First-principles data

Compound	Symmetry	System	measured	Theory	Remark	e-ph resistivity at room temperature (I ∥ ab) [micro-ohm cm]	ρ$_{ph}$(300 K) along c [micro-ohm cm]	Electron-phonon coupling strength λ	300 K electron mean free path [nm]
intermetallic ZrNi$_{2}$Sn	#194	-	-	DFT (r2SCAN)	-	26.81	83.81	0.377	5.862
ZrAl$_{2}$Si (zirconium aluminum silicide)	#119	-	-	DFT (PBEsol)	-	24.99	54.07	0.228	13.00
intermetallic Sr$_{3}$Al	#123	-	-	DFT (r2SCAN)	-	37.42	25.41	0.329	7.758
fluorite-type CoSi2	Fm-3m	+2% biaxial strain in the (001) plane	unstrained CoSi2 (fluorite, Fm-3m): resistivity 15 μΩ cm (298 K, approximate)	DFT (PBEsol)	-	9.704	10.51	0.401	9.999
intermetallic CdTi$_{2}$Mo	#123	same cell size and shape as MgTi$_{2}$Mo	-	DFT (r2SCAN)	-	54.54	51.78	0.972	2.679
SrAg2Ge2	I4/mmm	-	-	DFT (r2SCAN)	-	15.97	9.224	0.383	12.75
intermetallic Ir$_{2}$PdAl$_{3}$	#123	same cell size and shape as Ir$_{2}$PdGa$_{3}$	-	DFT (r2SCAN)	-	7.288	6.207	0.300	33.43
intermetallic YRuZn$_{2}$	#139	-	-	DFT (r2SCAN)	-	16.33	21.14	0.333	8.521
intermetallic Y$_{3}$Cu	#123	-	-	DFT (PBEsol)	-	46.58	120.9	0.662	2.457
Sr2Ag	I4/mmm	on the lattice of Ba2Ag	-	DFT (r2SCAN)	-	32.43	25.94	0.500	6.886
Y$_{2}$PtN$_{2}$ (yttrium platinum nitride)	#139	-	-	DFT (PBEsol)	doubtful	33.06	37.68	0.133	20.09
NiRu2	P-3m1	-	-	DFT (r2SCAN)	-	14.37	21.21	0.768	3.244